Computed values

[HSE06 hybrid DFT] wurtzite GaN (P63mc), B on Ga's site next to Mn on Ga's site, charge -1, spin 5/2, about C1 symmetry, nucleus: Mn with 4 N at 2.07 to 2.12 Å, part of the defect and with the most spin (remark: transition-metal guests' couplings missed their lab check; the orbital term is left out, and may be large): A_iso(⁵⁵Mn) = -106 MHz, ⁵⁵Mn dipolar HFC constant (A∥ − A_iso)/2 = -0.64 MHz